Calculated properties

1. AlAs5Ga6N2 (space group Cm, monoclinic): DFT-PBEsol formation enthalpy -0.25 eV/atom
2. Fe7Mn3Ni3Pd (space group P4mm, tetragonal): PET-OMat-S (machine-learned potential) formation enthalpy 0.01 eV/atom
3. GaMn2Mo (space group Fm-3m, cubic): AM05 formation enthalpy -0.12 eV/atom
4. NaSnF2Cl (space group P21/m): hybrid DFT (HSE06) formation enthalpy -2.15 eV/atom
5. HgPb4SeTe4 (space group I4/mmm, tetragonal): DFT (r2SCAN) formation enthalpy -0.41 eV/atom
6. MgIr2O6 (space group P-421m): LAK (remark: doubtful: it includes the strain energy of another functional's geometry) formation enthalpy -1.37 eV/atom
7. WTe3Se8 (space group R-3m): DFT (LDA) (remark: doubtful: it includes the strain energy of another functional's geometry) formation enthalpy -0.04 eV/atom
8. AgHf4Pt3 (space group Pm, monoclinic): SevenNet-0 (machine-learned potential) formation enthalpy -0.86 eV/atom
9. HgZnSeTe (space group Pmn21): hybrid DFT (HSE06) (remark: doubtful: it includes the strain energy of another functional's geometry) formation enthalpy -0.50 eV/atom
10. Cs2H5Ni (space group P4/mmm, tetragonal): hybrid DFT (HSE06) formation enthalpy -0.17 eV/atom
11. Mo5NiPtTi (space group Pmm2, orthorhombic): DFT-PBEsol formation enthalpy -0.14 eV/atom
12. F2InTl (space group Amm2, orthorhombic): PET-MAD-S 1.6 (machine-learned potential) formation enthalpy -1.86 eV/atom
13. YSc2In2N5 (space group I4/mmm): DFT (r2SCAN) formation enthalpy -1.22 eV/atom
14. ErGa4Ti2 (space group I4/mmm, tetragonal): DFT (r2SCAN) (remark: doubtful: it includes the strain energy of another functional's geometry) formation enthalpy -0.64 eV/atom
15. C7H3F2N (space group P21/m): r2SCAN+rVV10+SOC formation enthalpy -0.27 eV/atom
16. AgCuIn6Ni4 (space group P2/m, monoclinic): DFT-PBEsol formation enthalpy -0.13 eV/atom